With r2SCAN+rVV10 with HSE06 band edges, we obtain for a rhombohedral ZnPdF6 (01-12)/rhombohedral Al2O3 (01-12) stack a valence band offset of ZnPdF6 with respect to Al2O3 of -0.599 eV and a conduction band offset of ZnPdF6 with respect to Al2O3 of -4.89 eV.
Calculations on a cubic KCl (100)/chalcopyrite AgGaTe2 (110) stack, lattice match 2 with r2SCAN+rVV10 with HSE06 band edges yield a valence band offset of KCl with respect to AgGaTe2 of -2.93 eV and a conduction band offset of KCl with respect to AgGaTe2 of 2.60 eV.
Calculations on a SiO2 (100) (P41212)/tetragonal CuInSe2 (110) stack with r2SCAN+rVV10 with HSE06 band edges yield a valence band offset of SiO2 with respect to CuInSe2 of -2.89 eV and a conduction band offset of SiO2 with respect to CuInSe2 of 3.92 eV.
With r2SCAN+rVV10 with HSE06 band edges, we obtain for R-3m RbLuSe2(0001) on P63/mmc MoTe2(0001) a valence band offset of RbLuSe2 with respect to MoTe2 of 0.929 eV and a conduction band offset of RbLuSe2 with respect to MoTe2 of 2.38 eV.
Calculations on a tetragonal BaCu2O2 (001)/fluorite CaF2 (110) stack, lattice match 2 with r2SCAN+rVV10 with HSE06 band edges yield a valence band offset of BaCu2O2 with respect to CaF2 of 4.97 eV and a conduction band offset of BaCu2O2 with respect to CaF2 of -1.94 eV.
Calculations on P4/nmm SnO(001) on Fm-3m GeTe(100) with r2SCAN+rVV10 with HSE06 band edges yield a valence band offset of SnO with respect to GeTe of -0.212 eV and a conduction band offset of SnO with respect to GeTe of -0.251 eV.
With r2SCAN+rVV10 with HSE06 band edges, we obtain for a rhombohedral IrF3 (01-12)/hexagonal ZnO (10-10) stack a valence band offset of IrF3 with respect to ZnO of 0.820 eV and a conduction band offset of IrF3 with respect to ZnO of 1.53 eV.
With r2SCAN+rVV10 with HSE06 band edges, we obtain for a SiO2 (101) (P41212)/rhombohedral KLaS2 (0001) stack a valence band offset of SiO2 with respect to KLaS2 of -4.45 eV and a conduction band offset of SiO2 with respect to KLaS2 of -0.341 eV.